gaseous [Al(OMe)3]2 was studied in PBE0-D3(BJ), where its permanent electric dipole moment equals 0.01 D, its ε_HOMO equals -7.52 eV, its computed frontier orbital energy gap equals 7.19 eV, its zero-point vibrational energy equals 673.3 kJ/mol, its S⦵(298 K) equals 659 J/(mol K) and its harmonic ν̃ of the most intense IR band equals 1228 1/cm.
Within scalar-relativistic r2SCAN, the isolated neutral Ca–Zn diatomic system (lowest-energy state found, μ > 0 for Zn(δ+) polarity) is found to have an electric dipole moment at an internuclear distance of 1.8 Å of -7.60 D, an electric dipole moment at an internuclear distance of 2 Å of -1.21 D, an electric dipole moment at an internuclear distance of 2.2 Å of -1.48 D, an electric dipole moment at an internuclear distance of 2.4 Å of -1.84 D, an electric dipole moment at an internuclear distance of 2.6 Å of 1.02 D and an electric dipole moment at an internuclear distance of 2.8 Å of 0.70 D.
Within ωB97M-V without VV10//ωB97X-D3(BJ), gaseous SiI(OMe) (name: iodo(methoxo)silicon) is found to have a net dipole moment of 2.04 D.
Within scalar-relativistic r2SCAN, the isolated neutral Na–Si diatomic system (lowest-energy state found, μ > 0 for Si(δ+) polarity) is found to have an electric dipole moment at an internuclear distance of 0.8 Å of -1.25 D, an electric dipole moment at an internuclear distance of 0.9 Å of -1.37 D, an electric dipole moment at an internuclear distance of 1 Å of -1.45 D, an electric dipole moment at an internuclear distance of 1.1 Å of -1.53 D, an electric dipole moment at an internuclear distance of 1.2 Å of -1.66 D and an electric dipole moment at an internuclear distance of 1.3 Å of -1.89 D.
the isolated neutral Ga–Xe diatomic system (lowest-energy state found, μ > 0 for Xe(δ+) polarity) was studied in scalar-relativistic r2SCAN, where its electric dipole moment at an internuclear distance of 2.2 Å equals 3.74 D, its electric dipole moment at an internuclear distance of 2.4 Å equals 3.11 D, its electric dipole moment at an internuclear distance of 2.6 Å equals 2.51 D, its electric dipole moment at an internuclear distance of 2.8 Å equals 1.97 D, its electric dipole moment at an internuclear distance of 3 Å equals 1.50 D and its electric dipole moment at an internuclear distance of 3.25 Å equals 1.04 D.
Within scalar-relativistic r2SCAN, an isolated pair of neutral Cr and Mo atoms (lowest electronic state found, positive if the Mo end is positive) is found to have an electric dipole moment at an internuclear distance of 0.25 Å of 4.80 D, an electric dipole moment at an internuclear distance of 0.3 Å of 2.52 D, an electric dipole moment at an internuclear distance of 0.35 Å of 1.95 D, an electric dipole moment at an internuclear distance of 0.4 Å of 0.35 D, an electric dipole moment at an internuclear distance of 0.45 Å of -1.30 D and an electric dipole moment at an internuclear distance of 0.5 Å of -2.92 D.
Within PBE0-D3(BJ), gaseous InBr3(OMe2) is found to have a permanent electric dipole moment of 5.02 D, an ε_HOMO of -8.17 eV, a computed frontier orbital energy gap of 6.09 eV, a zero-point vibrational energy of 221.5 kJ/mol, a S⦵(298 K) of 481 J/(mol K) and a harmonic ν̃ of the most intense IR band of 928 1/cm.
gaseous B(SH)3 was studied in PBE0-D3(BJ), where its permanent electric dipole moment equals 0.00 D, its ε_HOMO equals -7.63 eV, its computed frontier orbital energy gap equals 6.76 eV, its zero-point vibrational energy equals 88.4 kJ/mol, its S⦵(298 K) equals 319 J/(mol K) and its harmonic ν̃ of the most intense IR band equals 1037 1/cm.
Within scalar-relativistic r2SCAN, the isolated neutral Ne–Ni diatomic system (lowest-energy state found, μ > 0 for Ni(δ+) polarity) is found to have an electric dipole moment at an internuclear distance of 0.45 Å of -0.01 D, an electric dipole moment at an internuclear distance of 0.5 Å of -0.65 D, an electric dipole moment at an internuclear distance of 0.6 Å of -1.77 D, an electric dipole moment at an internuclear distance of 0.7 Å of -2.51 D, an electric dipole moment at an internuclear distance of 0.8 Å of -2.71 D and an electric dipole moment at an internuclear distance of 0.9 Å of -2.46 D.
Within ωB97M-V without VV10//ωB97X-D3(BJ), gaseous Ir(acac)3 (name: tris(acetylacetonato)iridium) is found to have a net dipole moment of 0.01 D.
the isolated neutral Nb–Hg diatomic system (lowest-energy state found, μ > 0 for Hg(δ+) polarity) was studied in scalar-relativistic r2SCAN, where its electric dipole moment at an internuclear distance of 2.4 Å equals 0.23 D, its electric dipole moment at an internuclear distance of 2.6 Å equals 0.44 D and its electric dipole moment at an internuclear distance of 2.8 Å equals 0.46 D.
Within scalar-relativistic r2SCAN, the isolated neutral Xe–Re diatomic system (lowest-energy state found, μ > 0 for Re(δ+) polarity) is found to have an electric dipole moment at an internuclear distance of 2.6 Å of -3.17 D, an electric dipole moment at an internuclear distance of 2.8 Å of -2.75 D, an electric dipole moment at an internuclear distance of 3 Å of -2.27 D, an electric dipole moment at an internuclear distance of 3.25 Å of -1.68 D, an electric dipole moment at an internuclear distance of 3.5 Å of -1.18 D and an electric dipole moment at an internuclear distance of 3.75 Å of -0.77 D.
Within scalar-relativistic r2SCAN, the isolated neutral W–Tl diatomic system (lowest-energy state found, μ > 0 for Tl(δ+) polarity) is found to have an electric dipole moment at an internuclear distance of 1 Å of -4.00 D, an electric dipole moment at an internuclear distance of 1.1 Å of 0.19 D, an electric dipole moment at an internuclear distance of 1.2 Å of -0.25 D, an electric dipole moment at an internuclear distance of 1.3 Å of -2.68 D, an electric dipole moment at an internuclear distance of 1.4 Å of -2.20 D and an electric dipole moment at an internuclear distance of 1.5 Å of -3.17 D.
gaseous Pd(hfac) (name: (hexafluoroacetylacetonato)palladium) was studied in ωB97M-V without VV10//ωB97X-D3(BJ), where its net dipole moment equals 3.37 D.
Within scalar-relativistic r2SCAN, the isolated neutral Ba–Os diatomic system (lowest-energy state found, μ > 0 for Os(δ+) polarity) is found to have an electric dipole moment at an internuclear distance of 0.4 Å of -3.67 D, an electric dipole moment at an internuclear distance of 0.45 Å of -4.93 D, an electric dipole moment at an internuclear distance of 0.5 Å of -2.57 D, an electric dipole moment at an internuclear distance of 0.6 Å of -3.30 D, an electric dipole moment at an internuclear distance of 0.7 Å of -4.57 D and an electric dipole moment at an internuclear distance of 0.8 Å of -2.79 D.
Within ωB97M-V without VV10//ωB97X-D3(BJ), gaseous CdCl (name: cadmium monochloride) is found to have a net dipole moment of 3.55 D.
Within scalar-relativistic r2SCAN, an isolated pair of neutral Mg and Ru atoms (lowest electronic state found, positive if the Ru end is positive) is found to have an electric dipole moment at an internuclear distance of 0.2 Å of -1.05 D, an electric dipole moment at an internuclear distance of 0.25 Å of -1.53 D, an electric dipole moment at an internuclear distance of 0.3 Å of -1.76 D, an electric dipole moment at an internuclear distance of 0.35 Å of -4.48 D, an electric dipole moment at an internuclear distance of 0.4 Å of -4.72 D and an electric dipole moment at an internuclear distance of 0.45 Å of 1.55 D.
Within ωB97X-D3(BJ), gaseous Nb(N(CH3)2)Br4 is found to have a net dipole moment of 5.04 D.
Within PBE0-D3(BJ), gaseous TiH(OMe)3 is found to have a permanent electric dipole moment of 2.70 D, an ε_HOMO of -7.74 eV, a computed frontier orbital energy gap of 7.01 eV, a zero-point vibrational energy of 345.5 kJ/mol, a S⦵(298 K) of 454 J/(mol K) and a harmonic ν̃ of the most intense IR band of 1208 1/cm.
gaseous Zr2(C6H15NSi)2(NMe2)4 (C6H15NSi has SMILES CC(C)(C)[Si](C)(C)[N-2]) (from the crystal with space group P21/c, 2 formula units per primitive cell) was studied in rev-vdW-DF2, where its permanent electric dipole moment (μ) equals 0.00 D, its lowest ω_harm equals 11 1/cm, its average zirconium–nitrogen bond length equals 2.070 Å and its mean bridged Zr-Zr distance equals 3.101 Å.
gaseous Mo(C5H4tBu)2H2 (from the crystal with space group P-1, 2 formula units per primitive cell) was studied in rev-vdW-DF2, where its permanent electric dipole moment (μ) equals 0.92 D and its average molybdenum–carbon bond length equals 2.296 Å.
Within PBE0-D3(BJ), gaseous Y(NiPr2)3 is found to have a permanent electric dipole moment of 2.58 D, an ε_HOMO of -5.04 eV, a computed frontier orbital energy gap of 4.60 eV, a zero-point vibrational energy of 1523.3 kJ/mol, a S⦵(298 K) of 795 J/(mol K) and a harmonic ν̃ of the most intense IR band of 3119 1/cm.
the isolated neutral Sr–Zr diatomic system (lowest-energy state found, μ > 0 for Zr(δ+) polarity) was studied in scalar-relativistic r2SCAN, where its electric dipole moment at an internuclear distance of 0.7 Å equals -0.97 D, its electric dipole moment at an internuclear distance of 0.8 Å equals -0.97 D, its electric dipole moment at an internuclear distance of 0.9 Å equals -0.50 D, its electric dipole moment at an internuclear distance of 1 Å equals -0.20 D, its electric dipole moment at an internuclear distance of 1.1 Å equals -0.48 D and its electric dipole moment at an internuclear distance of 1.2 Å equals -0.15 D.
Within PBE0-D3(BJ), gaseous SnF (remark: spin-orbit coupling is treated only roughly) is found to have a permanent electric dipole moment of 2.61 D, an ε_HOMO of -4.91 eV, a computed frontier orbital energy gap of 1.87 eV, a zero-point vibrational energy of 3.5 kJ/mol, a S⦵(298 K) of 242 J/(mol K) and a harmonic ν̃ of the most intense IR band of 578 1/cm.